Calculated properties

Task: estimate the PBEsol result for a neutral Al-on-Nb antisite (site 2 of 2) in Ti3Nb2Ru6Al [Pmm2] (24-atom cell).
Answer: electronic density of states near the Fermi level (within about 0.4 eV) 0.281 states/eV per atom

Q: What does r2SCAN give for a Cd substitutional on Zn in Al₃Zn [C2/m, #12] (1 in 9)?
A: The electronic density of states near the Fermi level (within about 0.4 eV) is 0.352 states/eV per atom.

Q: What does PBEsol give for a neutral vacancy on the Si sublattice (5-fold site) in CuLa₂Pt₄Si₃ [C222, #21] (40-atom cell)?
A: The electronic density of states near the Fermi level (within about 0.4 eV) is 0.537 states/eV per atom.

Task: estimate the AM05 result for K substituting for Ta in Ta2Si [I4/mcm] (1 in 16).
Answer: electronic density of states near the Fermi level (within about 0.4 eV) 0.574 states/eV per atom

Task: estimate the HSE06 result for TiHfCN [P4mm].
Answer: electronic density of states near the Fermi level (within about 0.4 eV) 0.217 states/eV per atom

Q: What does LDA give for a neutral vacancy on the Hf sublattice in HfS₂TaTe₂ [P3m1, #156] (24-atom cell)?
A: The electronic density of states near the Fermi level (within about 0.4 eV) is 0.518 states/eV per atom.

Task: estimate the HSE06 result for a neutral vacancy on the Sc sublattice (10-fold site) in BiOSc₂ [P4/nmm, #129] (32-atom cell).
Answer: electronic density of states near the Fermi level (within about 0.4 eV) 0.325 states/eV per atom

Q: What does rVV10 give for a neutral vacancy on the Rb sublattice in O₈Rb [P4/mmm, #123] (36-atom cell)?
A: The electronic density of states near the Fermi level (within about 0.4 eV) is 0.404 states/eV per atom.